formula, theory, remark, Gibbs free energy change on adsorption (harmonic) at 200 °C and 10 Pa [eV], Gibbs free energy change on adsorption (harmonic) at 300 °C and 10 Pa [eV], Gibbs free energy change on adsorption (harmonic) at 400 °C and 10 Pa [eV]
CH3CHNH adsorbed on Pt(111), optB88-vdW//rev-vdW-DF2, the same calculation in rev-vdW-DF2 missed its lab check on binding energies, 0.00, 0.28, 0.57
AlH3 on the Al/Ru-terminated (110) surface of RuAl, r²SCAN+rVV10//rev-vdW-DF2, the same calculation in rev-vdW-DF2 missed its lab check on binding energies; the slab's lower magnetic state isn't used, -3.21, -2.98, -2.75